Within HSE06, BaSr2H3O3Br3 (R3, no. 146) (remark: doubtful: it includes the strain energy of another functional's geometry) is found to have a formation energy referenced to the P3m1 phases of SrHOBr and BaHOBr of -4.295 meV atom⁻¹.